Within a learned potential, on slabs that it relaxed and DFT didn't, ScHf₃Si₄ (space group Pmm2, no. 25) is found to have a ⟨γ⟩_Wulff (MLIP-relaxed slabs, not DFT-relaxed) of 1.88 J/m², a percentage area of the dominant form in the equilibrium habit, from slabs optimised with a machine-learned interatomic potential and not DFT of 56.1 %, a Wulff shape flatness (MLIP-relaxed slabs, no DFT relaxation) of 1.08, an elongation of the Wulff construction from slabs optimized with a machine learning interatomic potential but not with DFT of 1.09 and a sphericity of the equilibrium crystal shape from slabs relaxed with a machine-learning potential rather than DFT of 0.91.